Simulation summary

Compound, System, Theory, Remark, Initial-state chemical shift of the O 1s binding energy from its mean in the defect-free film [eV], "O 1s binding energy shift in the initial-state approximation, relative to the same atom without the defect [eV]"
amorphous InGaZnO4, "O atom (bonded to 3 In and 1 Ga; 3.16 Å from the defect) at interstitial H (charge -1; as a hydroxyl; nearest metals Ga at 2.4 Å, Zn at 2.7 Å, In at 2.7 Å, Ga at 2.9 Å and Ga at 3.0 Å)", r2SCAN meta-GGA, "not checked against measurements; a learned potential made the glass; metals trap two of the electrons, and in HSE06 such forms are almost never as stable as charge +1; includes a lasting rearrangement of the glass; without the cell's charged background, about 0.2 eV higher per unit of positive charge; with the core hole its sign may differ", 0.10, -0.15